compound & symmetry & case & functional & remark & result \\
\hline
Rh & Fm-3m & Cd on Rh's site & optB86b-vdW on r²SCAN geometries & not checked against measurements & solution energy (against bulk Cd) 0.44 eV \\
HfC & No. 225 & $\mathrm{Si_{C}}$ defect, chemical potentials bounded by the elemental phases or spontaneous vacancy formation, competing compounds not considered & optB86b-vdW on r²SCAN geometries & not checked against measurements & solution energy (Hf-rich, Si from bulk Si) 1.74 eV; solution energy (C-rich, Si from bulk Si) 3.16 eV \\
ScAl & No. 221 & S bound to the Sc vacancy, S coordinated by 7 Sc and 3 Al, one Al displaced from its site onto the Sc sublattice, vacancy formation energy included, S from H$_2$S with H$_2$ as by-product, removed Sc referenced to elemental Sc & PBEsol on rescaled r²SCAN geometries & not checked against measurements & solution energy (without zero-point energy) 0.23 eV; solution energy (with zero-point energy from r2SCAN) 0.14 eV \\
added Ga atom in a-Al$_3$O$_3$N & - & charge state q = +1, electron chemical potential at midgap, average over the cells' most stable sites & r²SCAN+rVV10 on r²SCAN geometries & not checked against measurements; a learned potential made the glass & solution energy (against bulk Ga) 1.18 eV; solution energy (against a free Ga atom) -1.85 eV \\
RhSi & No. 62 & $\mathrm{Ag_{Rh}}$ defect & r2SCAN & not checked against measurements & solution energy (against bulk Ag and bulk Rh) 2.36 eV \\
Ni$_2$Si & No. 62 & $\mathrm{Sb_{Ni}}$ defect, lowest-energy inequivalent site, rich limits bounded by the elemental phases or spontaneous vacancy formation, competing compounds not considered & PBEsol on r²SCAN geometries & not checked against measurements & solution energy (Ni-rich, Sb from bulk Sb) 4.15 eV; solution energy (Si-rich, Sb from bulk Sb) 3.22 eV \\
TiSi & No. 62 & $\mathrm{Os_{Ti}}$ defect & r2SCAN & not checked against measurements & solution energy (against bulk Os and bulk Ti) 2.14 eV \\
an extra Rh atom in amorphous Si2N2O & - & charge +2, Fermi level at mid-gap, mean over cells' lowest sites & r²SCAN+rVV10 on r²SCAN geometries & not checked against measurements; a learned potential made the glass; the guest binds to a flaw of the glass in some cells & solution energy (against bulk Rh) 4.76 eV; solution energy (against a free Rh atom) -1.03 eV \\
TaSi2 & P6222 & interstitial Pd & PBEsol on r²SCAN geometries & not checked against measurements & solution energy (against bulk Pd) 3.03 eV \\
TiTaN$_2$ & No. 141 & $\mathrm{Cd_{i}}$ defect, atomically ordered alloy & PBEsol on r²SCAN geometries & not checked against measurements; it pushes an atom of Ta off its site & solution energy (against bulk Cd) 12.60 eV \\
silicon-rich a-SiN:H ([H] = 13 at.%, cell composition Si$_{52}$N$_{56}$H$_{16}$) & - & one Ar atom, lowest-energy site in one cell, centered 2.39 Å from the nearest atom of the pristine glass, shortest contact Ar–H 2.58 Å & r²SCAN on r²SCAN+rVV10 geometries & not checked against measurements; the glass is a bond-switching model & solution energy (from the free gas, negative if bound) 0.15 eV \\
Ni$_2$Al$_3$ & No. 164 & $\mathrm{W_{Al}}$ defect, most stable of the symmetry-inequivalent sites & PBEsol on r²SCAN geometries & not checked against measurements & solution energy (against bulk W and bulk Al) 2.51 eV \\
V$_2$N & No. 162 & $\mathrm{Sn_{N}}$ defect, lowest-energy inequivalent site, rich limits bounded by the elemental phases or spontaneous vacancy formation, competing compounds not considered & optB86b-vdW on r²SCAN geometries & not checked against measurements & solution energy (V-rich, Sn from bulk Sn) 5.83 eV; solution energy (N-rich, Sn from bulk Sn) 9.12 eV \\
an extra Pd atom in amorphous Ta2N & - & relaxed from the largest voids, mean over sites & r2SCAN & not checked against measurements; a learned potential made the glass; the glass settled further at some sites & solution energy (against bulk Pd) -0.34 eV \\
WSi$_2$ & No. 139 & F bound to the W vacancy, F coordination: 1 Si, incl. E$_f$(V_W) vs. elemental W, F source: HF, H$_2$ released & r²SCAN+rVV10 on rescaled r²SCAN geometries & not checked against measurements; vacancy energies converge slowly with the cell's size in this crystal & solution energy (without zero-point energy) 4.29 eV; solution energy (with zero-point energy from r2SCAN) 4.24 eV \\
extra W atom in OSG (SiCOH) in which one quarter of the bridges are CH$_2$ & - & charge state q = +1, electron chemical potential at midgap, average over the cells' most stable sites & HSE06 on r²SCAN geometries & not checked against measurements; the glass is a bond-switching model & solution energy (against a free W atom) -1.98 eV \\
TiB$_2$ & No. 191 & $\mathrm{Bi_{Ti}}$ defect, chemical potentials bounded by the elemental phases or spontaneous vacancy formation, competing compounds not considered & PBEsol on r²SCAN geometries & not checked against measurements; may not be converged with the cell's size & solution energy (Ti-rich, Bi from bulk Bi) 10.62 eV; solution energy (B-rich, Bi from bulk Bi) 7.23 eV \\
PtAl$_2$ & No. 225 & $\mathrm{Co_{Pt}}$ defect, chemical potentials bounded by the elemental phases or spontaneous vacancy formation, competing compounds not considered & r2SCAN & not checked against measurements & solution energy (Pt-rich, Co from bulk Co) 2.37 eV; solution energy (Al-rich, Co from bulk Co) -0.53 eV \\
added Y atom in a-In$_2$O$_3$ & - & charge state q = +3, electron chemical potential at midgap, average over the cells' most stable sites & r2SCAN & not checked against measurements; a learned potential made the glass & solution energy (against bulk Y) -8.61 eV; solution energy (against a free Y atom) -12.72 eV \\
V$_2$AlC & No. 194 & $\mathrm{Fe_{V}}$ defect & PBEsol on r²SCAN geometries & not checked against measurements & solution energy (against bulk Fe and bulk V) 1.32 eV \\
ZrN & No. 225 & $\mathrm{Nb_{i}}$ defect & RPBE on r²SCAN geometries & not checked against measurements & solution energy (against bulk Nb) 9.79 eV \\
Nb4N3 & I4/mmm & interstitial O, most stable site, O takes a site of N and pushes that atom out, O next to 6 Nb, host N displaced off the lattice sites, O taken from H2O with release of H2 & r2SCAN & not checked against measurements; the lowest interstitial has a host atom off its site, which may take a high barrier to reach; in the undisturbed crystal it would dissolve less, bind to vacancies more strongly and perhaps move faster & solution energy (without zero-point energy) -0.16 eV; solution energy (with zero-point energy) -0.40 eV \\
NbAl3 & I4/mmm & Cd on Nb's site, rich limits set by the pure elements or spontaneous vacancies, ignoring other compounds & RPBE on r²SCAN geometries & not checked against measurements & solution energy (Nb-rich, Cd from bulk Cd) 3.37 eV; solution energy (Al-rich, Cd from bulk Cd) 1.70 eV \\
Ti$_2$AlN & No. 194 & F bound to the N vacancy, F adjacent to 6 Ti, relative to the defect-free crystal and gas-phase F$_2$, pure N as reservoir for the removed N & RPBE on rescaled r²SCAN geometries & not checked against measurements & solution energy (without zero-point energy) 1.21 eV; solution energy (with zero-point energy from r2SCAN) 1.24 eV \\